First-principles data

With RPBE//rev-vdW-DF2, we obtain for surface decomposition of CH2CHCHC* to CHCHCHC* + H* on the Si termination of TiSi2(111) in the C54 phase (remark: the surface itself rearranges) a barrier height from the adsorbed reactant to the transition state of 0.99 eV.

Calculations on loss of the allyl radical from gaseous Cu(C3H5) with B2GP-PLYP-D3(BJ)//ωB97X-D3(BJ) (remark: not checked against measurements) yield a bond dissociation energy (BDE) at 0 K of 1.84 eV.

With r2SCAN-D4//ωB97X-D3(BJ), we obtain for the gas-phase dissociative ionization e⁻ + SiCl2(OSiMe3) → SiCl2 + OSiMe3⁺ (rearranged) + 2 e⁻ (remark: not checked against measurements) a thermodynamic threshold (T = 0 K) of 10.12 eV.

Calculations on a single V self-diffusion hop by the vacancy mechanism in Al3V (I4/mmm, #139) (3.75 Å jump with fractional vector -1, 0, 0, D022 structure) with RPBE + a wind-force scattering model (remark: the same calculation in r2SCAN missed its lab check; the scattering model may not suit this case; may be far off, as the crystal has few carriers; rough, as the atom's moment jumps along the path; the functionals differ widely; not relaxed in its magnetic state; its sign is often wrong in transition metals) yield a K (= Z*w·ρ, j ∥ jump direction, negative along the electron flow) of -544 uOhm cm.

Calculations on the second transition state in the aqueous cleavage of the Si-O bond of SiF2-O in the ring SiF2O(SiH2O)3 (a cluster model of SiO2) by water (helped by H3PO4) (3 further explicit waters, etchant at 1 mol/L, associative path; at this point: 2 H transfers) with ωB97M-V/SMD//B3LYP-D4 yield a Wiberg bond index of the Si–O bond to the leaving group of 0.62, an IAO-derived charge of the silicon center of 1.96 e and a partial charge on the leaving oxygen from intrinsic atomic orbital analysis of -0.99 e.

With ωB97M-V/SMD//B3LYP-D4, we obtain for Si-Si bond cleavage in Si(SiH3)F2-SiH3 (a cluster model of silicon) by HF in aqueous solution (3 further explicit waters, etchant at 1 mol/L, associative path) (remark: this method missed its lab check) a Gibbs energy change ΔG for forming the prereaction complex from the separated reactants at 25 °C of 20.6 kJ/mol, a ΔG at 25 °C from the separated reactants to the first transition state (Si–F bond formation with hydrogen transfer) of 22.6 kJ/mol, a Gibbs free energy of the intermediate (adduct) relative to the separated reactants at 25 °C of 15.9 kJ/mol, a relative Gibbs energy of TS2 at 25 °C (Si-Si bond cleavage and 2 H transfers, separated reactants = 0) of 69.7 kJ/mol and a relative Gibbs energy of the post-reaction complex (25 °C, separated reactants as zero) of -98.4 kJ/mol.

Calculations on the elementary step SiF3N(CH3)2* + * → N(CH3)2* + SiF3* on Si-terminated CoSi2(111) with harmonic transition-state theory on r2SCAN+rVV10//rev-vdW-DF2 (remark: the same calculation in rev-vdW-DF2 missed its lab check on barriers; only an estimate, as no saddle converged) yield a log10 of the rate constant of the forward reaction in s⁻¹ at 200 °C of 1.0, a log10 of the rate constant of the forward reaction in s⁻¹ at 300 °C of 2.7, a log10 of the rate constant of the forward reaction in s⁻¹ at 400 °C of 3.9, a base-10 logarithm of the per-site reverse rate constant in s⁻¹ at 300 °C and unit coverages of -3.9 and a common logarithm of the reaction probability per molecule striking the surface from the gas at 300 °C of -9.7.

With r²SCAN, we obtain for H trapped at a vacancy of Zr in ZrN (Fm-3m) (H next to 1 N) a d_min(H-N) of 1.04 Å, a distance from H to the nearest occupied ideal N lattice site of 1.08 Å and a d(H–nearest vacant Zr site) of 1.2 Å.

With HSE06, we obtain for a Ga_Si-C_O pair in α-quartz SiO2 (P3_221, #154) (charge 0, spin 1/2, about C1 symmetry, nucleus: O with 1 Si at 1.60 Å and 1 Ga at 1.77 Å, 3.08 Å from the atom with the most spin) a ¹⁷O isotropic hyperfine coupling constant of -3.40 MHz, a ¹⁷O anisotropic HFCC A_aniso (A∥ = A_iso + 2A_aniso) of -1.70 MHz, a ¹⁷O NQCC of -4.61 MHz, an electric field gradient asymmetry parameter of 0.71, a ∫(ρ↑ − ρ↓) dV over the atom's Voronoi cell of 0.009 electrons and a Np↑ − Np↓ in the atom's PAW sphere of 0.007 electrons.

Calculations on polar orthorhombic (Pca21) HfO2 with Al on 6.25% of the cation sites and compensating vacancies on 1.56% of the O sites ((001) film at -1% biaxial strain, one quasi-random Hf30Al2O63 cell, uniform polarization reversal with the polar and spacer layers swapping roles) with r²SCAN (remark: not checked against measurements) yield a reaction energy of polarization switching, E_final − E_initial, without dopant rearrangement of 25.7 meV per formula unit and a ½ΔP on switching, c-axis component of 46.2 μC cm⁻².

With HSE06 ΔSCF on r2SCAN+rVV10 geometries, we obtain for fluorinated wurtzite ZnO(10-10), with 11.9 F per nm² (remark: its lab check passed, but had no case like this; the surface is metastable, as it has a lower form; its calibration, in a metal, may not carry over) an EB(Zn 2p3/2) (interior site ~6 Å deep, E_vac = 0, calibrated to one experimental line) of 1028.14 eV.

Calculations on gaseous InMe2(OSiH3) (name: dimethyl(siloxo)indium) with binary-encounter-Bethe (BEB) theory on Hartree-Fock orbitals with an ωB97M-V threshold (remark: not checked against measurements) yield a total electron ionization cross section at 70 eV of 15.1 Å², a total electron ionization cross section at 100 eV of 14.8 Å², a total electron ionization cross section at 200 eV of 11.9 Å², a total electron ionization cross section at 500 eV of 7.16 Å² and a total electron ionization cross section at 1000 eV of 4.39 Å².

Calculations on the Si vacancy at the C core of the Frank partial of vacancy type in SiC (P6_3mc, #186) (4H polytype, Burgers vector 1/4[0001], line along ⟨11-20⟩, fault plane (0001), lowest core structure found, one defect per 12.3 Å of line) with r²SCAN (remark: this method missed its lab check in Si; a neighbour fills the vacancy at the core or in the bulk) yield a segregation energy from the bulk (charge state +1) to the dislocation core (charge state 0), Fermi level at mid-gap, sign chosen so that positive means attraction of 3.87 eV, a defect–dislocation binding energy for q = +2, positive for attraction of 3.08 eV, a defect–dislocation binding energy for q = +1, positive for attraction of 3.39 eV, a defect–dislocation binding energy for q = 0, positive for attraction of 4.30 eV and a defect–dislocation binding energy for q = -1, positive for attraction of 3.92 eV.

Calculations on [TiCl3(OH)(H2O)2] = [TiOCl3(H2O)2]⁻ + H⁺ in aqueous solution with PBE0-D3(BJ)/SMD//B3LYP-D4 with 12 explicit outer waters (remark: the same calculation in ωB97M-V/SMD missed its lab check; the method's mean absolute error on like measurements is 2.2 log units) yield a dissociation constant (pKa, 25 °C) of 1.0.

With r2SCAN+rVV10, we obtain for SiCl4 on clean Ru(0001) (coverage 0.99 per nm², intact) (remark: at best metastable, as a reacted form is lower in r2SCAN+rVV10) a deformation energy of the substrate of 0.09 eV, a deformation energy of the adsorbate of 0.01 eV, an interaction energy between the distorted adsorbate and distorted surface of -0.91 eV, a nonlocal dispersion component of E_ads of -0.60 eV, a ΔE_ZPE on adsorption of 0.01 eV and a highest-frequency harmonic mode of the adsorbate of 609 cm-1.

Calculations on the surface reaction RhH(ads) + H(ads) → Rh(ads) + H2(ads) on RhAl(110), Al/Rh-terminated with RPBE//rev-vdW-DF2 (remark: only an estimate, as no saddle converged) yield a transition-state energy relative to the separately adsorbed reactants of 1.35 eV.

Calculations on adsorbed cyclic CCCHCHCH on the CoSi(100) surface exposing both Co and Si with r2SCAN+rVV10//rev-vdW-DF2 (remark: the same calculation in rev-vdW-DF2 missed its lab check; the slab's lower magnetic state isn't used) yield a formation energy (reference species: CH4(g), H2(g)) of 6.79 eV.

With RPBE on r2SCAN+rVV10 geometries, we obtain for a metal–ferroelectric–metal stack (P4mm KNbO3 (001) film, RhAl (001) electrodes with Rh termination, short-circuited) (17 cation planes thick, ending in KO, CsCl-type RhAl strained to fit the film, abrupt single-domain model) (remark: the same calculation in r2SCAN+rVV10 missed its lab check; the electrode is strained by up to 5.6%; carriers spilled into the film in r2SCAN+rVV10, so barriers and fields reflect a pinned band edge, not the interface; includes any change in the interface's bonding) a switching-induced shift of the electron injection barrier (P away from minus toward the electrode) of 0.82 eV.

With transition-state theory on rev-vdW-DF2//r2SCAN+rVV10, we obtain for the etch step *TaCl3 + *Cl → TaCl4(g) (the Ta is an adatom, and takes Cl from the terrace) on Ta(110) with a terrace Cl coverage of 4.9 nm⁻² (1.23 nm² cell) (remark: not checked against measurements; a higher saddle may lie on the way; the products lie above the transition state) a log10(k/s⁻¹) for barrier crossing at 25 °C of 5.4, a log10(k/s⁻¹) for barrier crossing at 250 °C of 8.4 and a log10(k/s⁻¹) for barrier crossing at 600 °C of 10.0.

With RPBE on r2SCAN geometries, we obtain for Re solute atom at an Rh lattice site, coherent TB on (111), in Rh (Fm-3m, #225) (remark: not checked against measurements) an E_seg at the site nearest the fault plane, negative for binding of -0.057 eV and a ΔE_seg (most favorable site near the fault, negative = segregation favored) of -0.062 eV.

With PBEsol, we obtain for wurtzite AlN:Ca (12.5% of cation sites) with compensating N vacancies (4.17% of N sites) (stress-free, one quasi-random Al42Ca6N46 cell) (remark: not checked against measurements) a lattice parameter a of 3.186 Å and a lattice parameter c of 5.016 Å.

With RPBE//rev-vdW-DF2, we obtain for the reaction CH2OH* → CHOH* + H* on Al-terminated Al3Ta(110) a barrier height from the adsorbed reactant to the transition state of 1.79 eV.

With r2SCAN ΔSCF on r2SCAN+rVV10 geometries, we obtain for a Mo atom (in Cl4Mo; bonded to 4 Cl, and to 3 O of the surface) of the adsorbed product of the step MoCl5 → MoCl4* + Cl* on bare, unpassivated (0001) surface of the α polymorph of Al2O3 (coverage 0.73 per nm²) (remark: not checked against measurements; the product may have lower forms; about the mean of a spin-split line; functionals disagree widely; less sure for a transition metal in a compound) an initial-state part of the Mo 3d5/2 shift (relative to Mo bonded to 6 C in gaseous hexacarbonylmolybdenum) of 3.39 eV.

Calculations on gaseous NHCl2 (name: dichloroamine) with ωB97M-V//ωB97X-D3(BJ) yield a ΔE for cation relaxation from the neutral equilibrium structure of -0.85 eV.

Calculations on a Zn atom (bonded to 5 O at 1.99 to 2.20 Å) in amorphous In-Zn-O with In:Zn = 1:2 (defect-free, quenched sample 1) with r2SCAN with semicore states (remark: such values missed their lab check; a learned potential made the glass) yield a ⁶⁷Zn quadrupole coupling constant (C_Q) of 7.4 MHz.

Calculations on the reaction O-[C3H9Si]* + Hf(NMe2)4 → O-Hf(NMe2)3* + [C3H9Si]NMe2 (Hf(NMe2)4 = tetrakis(dimethylamido)hafnium) at a full inhibitor layer of (dimethylamino)trimethylsilane (bound by SiMe3(NMe2) + H* → SiC3H9* + C2H7N; 2.7 per nm²) on amorphous MoO3 with 4.1 OH per nm² (a model of molybdenum's native oxide) (1.46 nm² cell) with r2SCAN+rVV10 (remark: not checked against measurements; one patch of a glass that a learned potential made) yield a reaction energy before product desorption, relative to the separated reactants of 0.01 eV.

Calculations on rupture of the Ge–Si linkage of GeH2(SiH3)-SiH3 (a molecular model of SiGe) on attack by HF together with HCl in water (3 further explicit waters, etchant at 1 mol/L, its parts already together, direct path with no adduct) with PBE0-D3(BJ)/SMD//B3LYP-D4 (remark: this method missed its lab check) yield a Gibbs energy change ΔG for forming the prereaction complex from the separated reactants at 25 °C of 29.4 kJ/mol, a Gibbs free energy of the transition state (Ge–F formation, Ge–Si cleavage, 3 H transfers) relative to the separated reactants at 25 °C of 170.7 kJ/mol and a relative Gibbs energy of the post-reaction complex (25 °C, separated reactants as zero) of 39.0 kJ/mol.

With harmonic transition-state theory on r2SCAN+rVV10//rev-vdW-DF2, we obtain for the reaction MoOCl3* → MoCl3* + O* on Mo(321) (remark: the same calculation in rev-vdW-DF2 missed its lab check on barriers; it probably has a faster way to split; a reactant or product has no intact minimum; further bonds break past the saddle) a log10 of the rate constant of the forward reaction in s⁻¹ at 200 °C of 7.8, a log10 of the rate constant of the forward reaction in s⁻¹ at 300 °C of 8.9, a log10 of the rate constant of the forward reaction in s⁻¹ at 400 °C of 9.6 and a common logarithm of the reaction probability per molecule striking the surface from the gas at 300 °C of 0.0.

Calculations on S on O's site in InGaZnO4 (P2/m) (with its cations ordered, on the O site with 2 Ga + 2 Zn neighbours at a mean 1.99 Å, net spin 1 μB at charge +3 and 0 μB at charge +2, in a metastable form at charge +3) with DD-r2SCAN (remark: one charge is never the lowest (negative U); an unsure charge correction; such values missed their lab check) yield a lattice relaxation energy in charge state +3, starting from the relaxed structure of charge state +2 of 0.93 eV, a Huang–Rhys factor in charge state +3, starting from the geometry of charge state +2 of 38, an effective phonon frequency ħΩ for charge state +3 in the +3/+2 configuration coordinate diagram of 19 meV, a lattice relaxation energy in charge state +2, starting from the relaxed structure of charge state +3 of 1.13 eV, a Huang–Rhys factor in charge state +2, starting from the geometry of charge state +3 of 49 and an effective phonon frequency ħΩ for charge state +2 in the +3/+2 configuration coordinate diagram of 19 meV.

With PBEsol on r2SCAN+rVV10 geometries, we obtain for (0001)-oriented wurtzite Al0.67Sc0.33N between shorted (111)-oriented platinum electrodes (8 cation planes thick, ordered alloy with zigzag chains of the rarer cation, fcc Pt strained to fit the film, abrupt single-domain model, with Si in place of all the outermost cations at its top interface) (remark: not checked against measurements; an electrode reconstructed; such voltages were far off in lab checks, mostly with the wrong sign) a Vbi at D = 0 (top electron barrier minus bottom) of 0.17 V.

Calculations on the reaction P=O + NH3 → P(NH2)-OH of one molecule with one P=O bond in P-doped amorphous SiO2 (PSG) with eight Si atoms for every P atom (simulation cell Si32P4O74) (at the bond with the lowest transition state found) with r2SCAN+rVV10 (remark: barely checked against measurements; the glass is a bond-switching model; probably about 0.2 eV too low, to judge by coupled cluster on molecules; includes the molecule's move from another atom, where it may react more easily) yield an Ea (from the molecule's lowest state next to the bond) of 1.62 eV.

Calculations on dissociative electron capture by gaseous CoO(OH)2 to form the CoO(OH)⁻ anion and neutral OH with r2SCAN-D4//ωB97X-D3(BJ) (remark: not checked against measurements) yield a thermodynamic threshold (T = 0 K) of 0.65 eV.